Calculated properties

Crystal & System & Theory & Remark & Thermodynamically stable charge state for all Fermi levels in the gap of amorphous InGaZnO4 [e] \\
\hline
V_O near the a-SiO2/a-InGaZnO4 interface & 6.4 Å into the amorphous InGaZnO4 from interface 1 & r2SCAN meta-GGA & one site in one model; shallow levels aren't counted; a nearby site is lower; a lower state of another sort isn't counted; a lower structure may be missing & 2 \\